Calculated properties

Compound; Space group; Case; Method; Remark; Result
K5AuP2; R-3m; -; GGA-PBEsol; -; formation energy per atom -0.36 eV atom⁻¹
V10InGa; C2/m; +2% biaxial strain in the (100) plane; r²SCAN+SOC; -; computed band gap 0.00 eV
tetragonal ZrGa₂In; P4/mmm, no. 123; -; GGA-PBEsol; -; K0 97 GPa
cubic MgYPt₂; Fm3̄m, no. 225; -; LDA; -; lowest optical phonon frequency at Γ (imaginary shown as negative) 74.04 cm-1
monoclinic Cd₂MgHg₂ZnS₆; Cm, no. 8; -3% (001) biaxial strain; r²SCAN; -; "strain energy per atom 10.67 meV per atom; mean in-plane normal stress in the tension-positive convention -2.408 GPa"
tetragonal AuCd₄; I4/mmm, no. 139; -; SCAN+rVV10; -; atomic volume 19.8 Å³/atom
rhombohedral YMn₂Hg; R3m, no. 160; -; GGA-PBEsol; doubtful: the cell is unstable against strain in DFT; "C11 -174.8 GPa; C12 -248.5 GPa; C13 43.15 GPa; C33 92.48 GPa; C44 47.42 GPa"
TiPdGe; P-62m; -; r²SCAN-L; -; D(E) averaged from about 0.2 eV below to about 0.2 eV above EF 0.480 states/eV per atom
orthorhombic ZrGaInAl; Pmmm, no. 47; -; GGA-PBEsol; -; electrical resistivity at 300 K 18.4 micro-ohm cm
InZn4Al2; C2/m; -; GGA-PBEsol; -; K0 71 GPa
cubic TiNb₂V; F4̄3m, no. 216; -; AM05; -; formation energy per atom 0.08 eV atom⁻¹
hexagonal MgSn₂; P6̄2m, no. 189; -; r²SCAN+SOC; doubtful; D(E) averaged from about 0.2 eV below to about 0.2 eV above EF 0.442 states/eV per atom